compound	symmetry	case	functional	remark	work function [eV]	lab value
Cs3Te2Se2	P-1	(110) surface, 13.1 Å film	r2SCAN	-	3.63	-
iron germanide (FeGe2)	-	(100)-oriented film, ~9 Å thick, outermost Ge replaced by Pb	HISS	doubtful	4.03	-
Nb2O3	C2/c	(001) surface, 9.2 Å film	r2SCAN	-	4.03	-
LaAgCuGe2	I-4m2	(100) surface, 4.3 Å film	r2SCAN	-	3.78	-
LaAgInGa	F-43m	(110) surface, 10.0 Å film	MS-B86bl	-	3.36	-
Nb3W4Mo4	-	(100) film, about 14 Å thick (on the ordered crystal's own axes), with Ta for the outermost W	LDA	-	4.14	-
palladium nickel fluoride (Pd2NiF8)	C2/m	(100) facet, slab thickness = 8.9 Å	WC	not the ground state	6.78	-
RhCo2Al4 intermetallic	R-3m	(10-11) facet, slab thickness = 10.4 Å	PBEsol	-	4.12	-
Hf3TaS2Se6	P2/m	sheet, 1 layer	HSE06+D3(BJ)	-	4.99	-
Ag6Al intermetallic	R-3	(0001) facet, slab thickness = 11.6 Å	HSE06	-	4.49	-
gold antimonide (Au3Sb2)	-	(0001)-oriented film, ca. 8 Å thick	PBEsol	doubtful	4.57	-
Ba2ZnSn intermetallic	Fm-3m	(110) facet, slab thickness = 11.6 Å	LDA	-	2.78	-
Ni	Fm-3m	(111) surface, 12.0 Å film	r2SCAN	-	4.90	work function = 5.24 eV (single crystal, (111) face, recommended from several methods)
molybdenum indium oxide (MoInO4)	Cmmm	(010) facet, slab thickness = 13.6 Å	HISS	doubtful: the run may have ended in a false, metastable or unconverged electronic or spin state	5.61	-
Cu2GaAsSe4	I-42m	(100) facet, slab thickness = 8.5 Å	BEEF-vdW	-	4.91	-
Nb6VPd intermetallic	I4/mmm	(100) facet, slab thickness = 4.6 Å	PBEsol	-	4.36	-
Co4ZnGa3 intermetallic	P4/mmm	(110) facet, slab thickness = 10.0 Å	LDA	-	5.08	-
BaPt4Al4 intermetallic	-	(101)-oriented film, slab thickness of about 8 Å, indexed in the ordered cell, Al atoms nearest the surface replaced with In	HSE06	-	4.23	-
PdNiCu2 intermetallic	R-3m	(11-20) facet, slab thickness = 7.8 Å	HSE06	doubtful	4.36	-
CaMg4Au2	P42/mnm	(001) surface, 6.7 Å film	PBEsol	-	3.58	-
BaAgGa3 intermetallic	I4mm	(100) facet, slab thickness = 6.7 Å	r2SCAN	-	3.22	-
titanium niobium nitride (Ti2Nb3N5)	C2/m	(010) facet, slab thickness = 4.3 Å	HSE06	-	2.53	-
Ca2YAu2AgIn3	Amm2	(010) facet, slab thickness = 6.8 Å	r2SCAN+SOC	-	3.05	-
HfZrBiSb	P-3m1	(11-20) surface, 4.1 Å film	r2SCAN	doubtful	4.48	-
BaCaAu2As2	P-3m1	(11-20) surface, 6.7 Å film	optB88-vdW	-	3.94	-
nickel gold tin antimonide (Ni2AuSn2Sb2)	R-3m	(10-11) facet, slab thickness = 3.7 Å	r2SCAN	doubtful	4.55	-
Ta2MoGe2Si4	C2	(001) facet, slab thickness = 19.8 Å	HSE06	-	4.20	-
La4GeP2	Cmcm	(110) surface, 8.1 Å film	PBEsol	-	2.43	-
Y2FeGa6 intermetallic	-	(111)-oriented film, around 15 Å in thickness, indices relative to the ordered structure's axes	LDA	-	4.19	-
Ag7Cu2 intermetallic	P-1	(100) facet, slab thickness = 9.6 Å	PBEsol	doubtful: a label or description may not fit the structure that was computed	4.23	-
PdAuIn4 intermetallic	P4/mmm	(101) facet, slab thickness = 3.7 Å	vdW-DF3-opt2	-	4.18	-
rhodium tin telluride (RhSnTe)	P2_1/c	(001) facet, slab thickness = 12.0 Å	r2SCAN+rVV10	-	4.58	-